DFT results

r2SCAN run on rhombohedral Ni3C, for T = 600 K finished: cutoff frequency for 50% of the phonon heat transport = 97 cm-1, cutoff frequency for 90% of the phonon heat transport = 284 cm-1
r2SCAN run on Al1 S5 Sc1 Sr2 [No. 36], for T = 600 K finished: cutoff frequency for 50% of the phonon heat transport = 51 cm-1, cutoff frequency for 90% of the phonon heat transport = 195 cm-1
r2SCAN run on Cu1 F6 Zn1 [No. 148], for T = 300 K finished: cutoff frequency for 50% of the phonon heat transport = 65 cm-1, cutoff frequency for 90% of the phonon heat transport = 178 cm-1
r2SCAN run on Rb10 Sn12 Sr1 [No. 217], for T = 300 K finished: cutoff frequency for 50% of the phonon heat transport = 15 cm-1, cutoff frequency for 90% of the phonon heat transport = 42 cm-1
r2SCAN run on B12 Mg1 Si2 [No. 62], for T = 300 K finished: cutoff frequency for 50% of the phonon heat transport = 123 cm-1, cutoff frequency for 90% of the phonon heat transport = 291 cm-1
r2SCAN+rVV10 run on Ba2P7I [P21/m], at 600 K finished: cutoff frequency for 50% of the phonon heat transport = 37 cm-1, cutoff frequency for 90% of the phonon heat transport = 78 cm-1
r2SCAN run on BaRuIrO6 [P312], at 300 K finished: cutoff frequency for 50% of the phonon heat transport = 61 cm-1, cutoff frequency for 90% of the phonon heat transport = 242 cm-1
r2SCAN run on Fe1 Si2 [No. 64], for T = 600 K finished: cutoff frequency for 50% of the phonon heat transport = 142 cm-1, cutoff frequency for 90% of the phonon heat transport = 310 cm-1
r2SCAN run on LaMg2ZnP3 [P63/mmc], at 300 K finished: cutoff frequency for 50% of the phonon heat transport = 61 cm-1, cutoff frequency for 90% of the phonon heat transport = 166 cm-1
r2SCAN run on Ag1 F6 Pd1 [No. 2], for T = 300 K finished: cutoff frequency for 50% of the phonon heat transport = 49 cm-1, cutoff frequency for 90% of the phonon heat transport = 160 cm-1
r2SCAN run on F12 Hf3 O1 Rb2 [No. 166], for T = 300 K finished: cutoff frequency for 50% of the phonon heat transport = 49 cm-1, cutoff frequency for 90% of the phonon heat transport = 142 cm-1
r2SCAN+U run on Ba2 Fe1 Lu1 O6 [No. 225], for T = 600 K finished: cutoff frequency for 50% of the phonon heat transport = 63 cm-1, cutoff frequency for 90% of the phonon heat transport = 205 cm-1
r2SCAN+rVV10 run on KLaS2 [R-3m], at 300 K finished: cutoff frequency for 50% of the phonon heat transport = 65 cm-1, cutoff frequency for 90% of the phonon heat transport = 119 cm-1
r2SCAN+rVV10 run on Br3 O1 Ta1 [No. 12], for T = 600 K finished: cutoff frequency for 50% of the phonon heat transport = 114 cm-1, cutoff frequency for 90% of the phonon heat transport = 710 cm-1
r2SCAN run on SrGa2S4 [I422], at 600 K finished: cutoff frequency for 50% of the phonon heat transport = 75 cm-1, cutoff frequency for 90% of the phonon heat transport = 153 cm-1
r2SCAN run on ErS2 [P21/c], at 300 K finished: cutoff frequency for 50% of the phonon heat transport = 48 cm-1, cutoff frequency for 90% of the phonon heat transport = 133 cm-1